Compound  Symmetry  System  Theory  Remark  Formation energy from the elements [eV/atom]  experimental value
FeRu4Zr  F-43m  -  SevenNet-0 (machine-learned potential)  -  0.1  -
rubidium lead triiodide (RbPbI3)  R-3c  -  PET-OMat-S (machine-learned potential)  -  -1.1  -
C2Ge3Pb5  R3m  -  PBEsol  -  0.9  -
As3Ga5NP  P1  45% unlike-species pairs, P1 ordering  OFR2  doubtful: it includes the strain energy of another functional's geometry  -0.3  -
B3Ti2Zr2  C2/m  -  PBEsol  -  -0.3  -
silver indium diselenide (AgInSe2)  P1  -  r²SCAN  doubtful: it includes the strain energy of another functional's geometry  -0.5  AgInSe2 (I-42d): formation enthalpy = -241.8 kJ/mol
C4NbSiTa2  P3m1  -  r²SCAN  -  -0.1  -
Al2AsGaP2  I4mm  -  OFR2  -  -0.2  -
Au4In3Sb2Sn3  R3m  -  PBEsol+D3(BJ)  doubtful: it includes the strain energy of another functional's geometry  -0.1  -
NaAu3TiTe4  P-43m  -  r²SCAN  -  -0.5  -
Co2Ta  I4/mmm  -  r²SCAN  -  -0.1  -
Al3Cu3Rh  R3m  -  r²SCAN  -  -0.3  -
HfTaSe3Te  Pm  -  r²SCAN  doubtful: it includes the strain energy of another functional's geometry  -1.1  -
Be3Hg2SSe4  R3m  -  PET-MAD-S 1.6 (machine-learned potential)  -  -0.6  -
Br2F4Pb3  P-3m1  -  LDA  -  -2.2  -
Mn3RhTi4  P4/mmm  -  r2SCAN-L  doubtful: it includes the strain energy of another functional's geometry  -0.4  -
Nb8Pd  Fmmm  -  HSE06  -  -0.1  -
Fe2InSe2  I4/mmm  -  PBEsol  -  -0.2  -
AuRhV  I4mm  -  MACE-MPA-0 (machine-learned potential)  -  -0.1  -
AlAs3In3N  R3m  -  PBEsol  -  0.0  -
EuLi4P3  P4/mmm  -  optPBE-vdW  -  -0.9  -
Ge4Pd2Pt  R-3m  -  PBEsol  -  -0.4  -
O7Sn8Te  Cm  -  rev-vdW-DF2  -  -1.2  -
CV3  Cmcm  -  mBEEF  doubtful: it includes the strain energy of another functional's geometry  -0.4  -